Simulation summary

tetragonal CsSrAs [P4/nmm, No. 129] by DFT-PBEsol → formation enthalpy -0.8 eV atom⁻¹
TiMoSi2 [Pmm2] by RPA@r2SCAN (remark: doubtful: it includes the strain energy of another functional's geometry) → formation enthalpy -0.3 eV atom⁻¹
tetragonal Zr2Ge [P4/nmm, No. 129] by r2SCAN+SOC → formation enthalpy -0.7 eV atom⁻¹
cubic Ge3Sn5 [P-43m, No. 215] by DFT (r2SCAN) → formation enthalpy 0.0 eV atom⁻¹
tetragonal AgPdZn2 [P4/mmm, No. 123] by PET-OMAD-S (machine-learned potential) (remark: doubtful: it relaxed to a cell whose proportions differ from the given one's by over 8%) → formation enthalpy -0.3 eV atom⁻¹
monoclinic Ge2SSe3 [Cm, No. 8] by HSE06+D3(BJ) → formation enthalpy -0.3 eV atom⁻¹
K2AgIrH6 [P-3m1] by TPSS → formation enthalpy -0.2 eV atom⁻¹
tetragonal SrHg2Si2 [I4/mmm, No. 139] by DFT (r2SCAN) → formation enthalpy -0.1 eV atom⁻¹